Calculated properties

When one impact of a neutral 75 eV Ar atom on Si(100)-(2×1), with one Cl on each dimer atom (incident along the normal, aimed at a point 0.1 Å from the highest Si atom, on a line that passes 0.75 Å from Cl 1.9 Å above the top and 0.10 Å from Si at the top, slab at 0 K, depths below the host's highest atom, negative above it) is calculated with r²SCAN molecular dynamics (remark: one trajectory, not a mean), the E_kin of the projectile at 19.6 fs is 31.64 eV, the E_kin of the projectile at 24.5 fs is 30.91 eV, the E_kin of the projectile at 63.1 fs is 2.59 eV, the E_kin of the projectile at 176 fs is 1.51 eV, the E_kin of the projectile at 296 fs is 1.34 eV and the E_kin of the projectile at 392 fs is 1.42 eV. When one impact of a neutral 5 eV H atom on rearranged configuration of F- and NH-bearing amorphous Si3N4 (θ = 0°, impact point 0.1 Å from the uppermost Si atom, impact parameter 0.69 Å to an F at +0.6 Å and 0.10 Å to an Si at −0.8 Å relative to the top, T_s = 0 K, depth positive below the highest host atom, negative above) is calculated with r²SCAN molecular dynamics (remark: the total energy wasn't well conserved; one trajectory, not a mean; a learned potential made the glass), the E_kin of the projectile at 0.3 fs is 5.01 eV, the E_kin of the projectile at 2.3 fs is 4.97 eV, the E_kin of the projectile at 4.4 fs is 4.65 eV, the E_kin of the projectile at 6.6 fs is 3.29 eV, the E_kin of the projectile at 9.5 fs is 2.14 eV and the E_kin of the projectile at 12.3 fs is 3.48 eV. When one impact of a neutral 25 eV O atom on bare TiN(100) (incident along the normal, aimed at a point 0.1 Å from the highest Ti atom, on a line that passes 0.10 Å from Ti 0.2 Å below the top and 0.10 Å from N 2.2 Å below the top, slab at 0 K, depths below the host's highest atom, negative above it) is calculated with r²SCAN molecular dynamics (remark: the pseudopotentials make the closest collision's repulsion too high; one trajectory, not a mean), the E_kin of the projectile at 0.5 fs is 25.31 eV, the E_kin of the projectile at 4.1 fs is 26.40 eV, the E_kin of the projectile at 7.6 fs is 28.39 eV, the E_kin of the projectile at 11 fs is 22.09 eV, the E_kin of the projectile at 13 fs is 2.78 eV and the E_kin of the projectile at 18.4 fs is 11.99 eV. When one impact of a neutral 25 eV Ar atom on initially bare W(110), after adding 7.1 Cl per nm² (incident along the normal, on a line that passes 1.48 Å from Cl 1.9 Å above the top and 0.57 Å from W at the top, slab at 0 K, depths below the host's highest atom, negative above it) is calculated with r²SCAN molecular dynamics (remark: one trajectory, not a mean), the E_kin of the projectile at 1.2 fs is 25.01 eV, the E_kin of the projectile at 7.1 fs is 24.93 eV, the E_kin of the projectile at 13 fs is 24.19 eV, the E_kin of the projectile at 19.2 fs is 21.05 eV, the E_kin of the projectile at 26 fs is 15.12 eV and the E_kin of the projectile at 34.1 fs is 11.14 eV. When one impact of a neutral 25 eV Br atom on bare monoclinic HfO2(-111) (incident along the normal, aimed at a point 0.1 Å from the highest Hf atom, on a line that passes 1.69 Å from O at the top and 0.10 Å from Hf 0.9 Å below the top, slab at 0 K, depths below the host's highest atom, negative above it) is calculated with r²SCAN molecular dynamics (remark: the total energy wasn't well conserved; one trajectory, not a mean), the E_kin of the projectile at 53.3 fs is 3.63 eV, the E_kin of the projectile at 72.8 fs is 4.32 eV, the E_kin of the projectile at 92.2 fs is 4.18 eV, the E_kin of the projectile at 113.1 fs is 3.96 eV and the E_kin of the projectile at 134.4 fs is 3.79 eV.